First-principles data

Q: What does r2SCAN give for the point defect Ru(i) in beta-SiC (remark: this charge state isn't settled)?
A: The QTAIM charge of the Ru atom with the defect in the -1 charge state is -1.01 e.